{"formula": "CoGa6Sr(001) slab", "sg": "P4/mmm", "case": "no spin", "xc": "DFT-r2SCAN", "work function φ [eV]": 2.8}
{"formula": "Cu2La4Te3(10-3) slab", "sg": "C2/m", "xc": "DFT-r2SCAN", "work function φ [eV]": 2.8}
{"formula": "RuSi2Sr(150) slab", "sg": "Cmcm", "xc": "DFT-r2SCAN", "work function φ [eV]": 3.7}
{"formula": "MnP-type AsRh(101) slab", "xc": "r2SCAN+rVV10", "work function φ [eV]": 5.2}
{"formula": "Hf3NSi3TaW(10-10) slab", "sg": "P6_322", "xc": "DFT-r2SCAN", "work function φ [eV]": 4.7}
{"formula": "Ag3Sc(101) slab", "sg": "I4/mmm", "xc": "DFT-r2SCAN", "work function φ [eV]": 4.2}
{"formula": "Mg2N5Zr3(013) slab", "sg": "Immm", "xc": "DFT-PBEsol", "work function φ [eV]": 2.4}
{"formula": "S10Sc3Ta2(001) slab", "sg": "C2/m", "xc": "r2SCAN+D4", "work function φ [eV]": 6.7}
{"formula": "Pt6ScZn(113) slab", "sg": "P4/mmm", "xc": "DFT-r2SCAN", "work function φ [eV]": 4.9}
{"formula": "MnSi2Ti(010) slab", "sg": "Pbam", "xc": "DFT-r2SCAN", "work function φ [eV]": 3.8}
{"formula": "BiCY3(110) slab", "sg": "Cmmm", "xc": "DFT-r2SCAN", "work function φ [eV]": 3.1}
{"formula": "AlCuSc2(110) slab", "sg": "Fm-3m", "xc": "DFT-r2SCAN", "work function φ [eV]": 4.0}
{"formula": "LaNi2As2", "sg": "P4/nmm", "case": "(112) surface, no spin", "xc": "DFT-r2SCAN", "work function φ [eV]": 3.9}
{"formula": "AlGa2Zr(221) slab", "sg": "P4/mmm", "xc": "DFT-r2SCAN", "work function φ [eV]": 4.2}
{"formula": "CHf2Os(10-11) slab", "sg": "R-3m", "xc": "DFT-r2SCAN", "work function φ [eV]": 3.8}
{"formula": "Fe2Mn4V5(110) slab", "sg": "I4/mmm", "xc": "DFT-r2SCAN", "work function φ [eV]": 4.5}
{"formula": "Ti3ZnO", "sg": "Cmcm", "case": "(130) surface", "xc": "DFT-r2SCAN", "work function φ [eV]": 3.9}
{"formula": "NdSb(100) slab", "sg": "Fm-3m", "xc": "r2SCAN+rVV10", "work function φ [eV]": 4.1}
{"formula": "tetragonal Mo2B", "sg": "I4/mcm", "case": "(312) surface", "xc": "DFT-r2SCAN", "work function φ [eV]": 4.3}
{"formula": "InMnPdRh(122) slab", "sg": "P2_1/m", "xc": "DFT-r2SCAN", "work function φ [eV]": 4.4}
{"formula": "Ir3Si4(010) slab", "sg": "Pnma", "xc": "DFT-r2SCAN", "work function φ [eV]": 5.0}
{"formula": "Co2RhW(010) slab", "sg": "Cmcm", "xc": "DFT-r2SCAN", "work function φ [eV]": 4.8}
{"formula": "NiPdBe", "sg": "P4/nmm", "case": "(110) surface", "xc": "r2SCAN+rVV10", "work function φ [eV]": 5.0}
{"formula": "Eu3IrC4", "sg": "C2/m", "case": "(311) surface", "xc": "r2SCAN+rVV10", "work function φ [eV]": 2.7}
{"formula": "As2SSc3(010) slab", "sg": "Immm", "xc": "DFT-r2SCAN", "work function φ [eV]": 3.4}
{"formula": "AgBa4Cu5(001) slab", "sg": "P2_1/m", "xc": "DFT-r2SCAN", "work function φ [eV]": 2.4}
{"formula": "As2CsPd2(001) slab", "sg": "C2/m", "xc": "DFT-r2SCAN", "work function φ [eV]": 0.8}
{"formula": "CuLu6Pt7(14-50) slab", "sg": "R-3", "xc": "DFT-r2SCAN", "work function φ [eV]": 3.8}
{"formula": "B2 MgRh(310) slab", "xc": "DFT-r2SCAN", "work function φ [eV]": 3.8}
{"formula": "Ga2Ge2Hf3SiTe(001) slab", "sg": "I-4m2", "xc": "r2SCAN+rVV10", "work function φ [eV]": 4.9}
{"formula": "Hf2In(21-30) slab", "sg": "P6_3/mmc", "xc": "DFT-r2SCAN", "work function φ [eV]": 3.6}
{"formula": "AlNi2Si(100) slab", "sg": "P2_1", "case": "no spin", "xc": "DFT-r2SCAN", "work function φ [eV]": 4.4}